First-principles data

r2SCAN gives the (001) surface of moganite (SiO2) [C2/c] (10.3 Å film) an E_vac − E_VBM of 7.0 eV. When SiO2 (amorphous) is measured, the ionisation energy is 9.4 eV.